{"compound": "ordered PbS0.8Se0.2", "space_group": "R-3m", "system": "(11-20) facet, 4.2 Å thick film", "method": "DFT-PBEsol", "surface energy γ [J/m2]": 0.28}
{"compound": "RbBiO2", "space_group": "C2/c", "system": "(001) surface, 5.0 Å film", "method": "DFT-PBE", "ionisation energy [eV]": 4.39}
{"compound": "ordered Ga0.5Al0.5P0.375As0.625", "space_group": "Pm", "system": "Ge_P (next to 2 Al and 2 Ga), 1 of 6 replaced", "method": "MACE-MPA-0 (machine-learned potential)", "substitution energy E_sub [eV]": 1.50}
{"compound": "Ba2ZrTiO6", "space_group": "Fm-3m", "system": "Nb substituting for Ti, 1 in 4", "method": "DFT-PBEsol", "lattice parameter a [Å]": 8.172, "avg. dopant–NN distance (6 neighbors) [Å]": 1.991, "ΔV/V (per-atom volumes) [%]": 1.120}
{"compound": "BaTl2", "space_group": "P63/mmc", "method": "vdW-DF-C09", "remark": "doubtful", "density of states within about 0.2 eV of the Fermi energy [states/eV per atom]": 0.178}
{"compound": "ordered Ga0.5In0.5P", "space_group": "C2/m", "system": "Te_P, 1 of 18 replaced", "method": "DFT-r2SCAN", "density of states within about 0.4 eV of the Fermi energy [states/eV per atom]": 0.408}
{"compound": "ordered Al0.75Ga0.25N", "space_group": "Pm-3m", "system": "V_N (q = 0) (next to 4 Al and 2 Ga), relative to the pure elements, supercell of 32 atoms", "method": "MACE-MPA-0 (machine-learned potential)", "formation energy [eV]": 3.80}
{"compound": "graphite (carbon)", "space_group": "P6_3/mmc", "system": "atomically thin sheet, layer count 5", "method": "rev-vdW-DF2", "remark": "doubtful", "cleaving energy [J/m2]": 0.40}
{"compound": "BiSbBr6", "space_group": "C2", "method": "DFT (LDA)", "remark": "doubtful: it includes the strain energy of another functional's geometry", "formation energy per atom [eV atom⁻¹]": -0.95}
{"compound": "defect chalcopyrite cadmium indium selenide", "space_group": "I-4", "method": "DFT-r2SCAN", "formation energy per atom [eV atom⁻¹]": -0.73}
{"compound": "Ge2InSbTe5", "space_group": "P3m1", "system": "neutral Sb-on-Te antisite (site 5 of 5), 36-atom cell", "method": "rVV10", "density of states within about 0.4 eV of the Fermi energy [states/eV per atom]": 0.330}
{"compound": "CaZnF4", "space_group": "I41/a", "system": "(001) surface, 8.2 Å film", "method": "DFT-r2SCAN", "average nearest-neighbor distance ⟨d_NN⟩ [Å]": 1.978, "film thickness measured between the outermost atomic centers [Å]": 7.375, "separation of the closest pair of atoms [Å]": 1.898}
{"compound": "ordered InP0.5Sb0.5", "space_group": "R3m", "system": "(11-20) facet, 6.6 Å thick film", "method": "DFT-PBE", "remark": "doubtful: it includes the strain energy of another functional's geometry", "surface energy γ [J/m2]": 0.43}
{"compound": "TiAsCl", "space_group": "P3m1", "system": "Li_i (q = 0), 27-atom supercell at +1% (0001) epitaxial strain", "method": "PBE+D3(BJ)", "calculated widest band gap in the vicinity of the Fermi level [eV]": 0.530, "calculated energy gap between occupied and unoccupied states [eV]": 0.000}
{"compound": "InBiSe3", "system": "Ga_In in a sheet, at an equibiaxial in-plane strain of -0.8%, 1 of every 7 replaced", "method": "DFT-PBE", "lattice parameter a [Å]": 4.068, "thickness between the outermost atoms [Å]": 6.854, "avg. dopant–NN distance (6 neighbors) [Å]": 3.019, "relative change in area per atom [%]": 0.000}
{"compound": "Al4CuRu", "space_group": "I422", "method": "DFT-PBEsol", "volume [Å³ per atom]": 15.1}